DFT results

an NbOI2-type monolayer of NbOI2 (at -2% strain along the halogen-bridged axis with the other axis held, uniform polarization reversal at fixed lattice) was studied in r2SCAN+rVV10 (remark: not checked against measurements), where its uniform polarization reversal barrier equals 11.86 meV per 8-atom cell. monolayer TiOI2 (NbOI2 type) (coherent polarization reversal at fixed lattice) was studied in PBEsol (remark: not checked against measurements; rough, as the gap is nearly or fully closed; the gap closes away from the polar form, so it's sensitive to the k-mesh), where its uniform polarization reversal barrier equals 43.80 meV per 8-atom cell.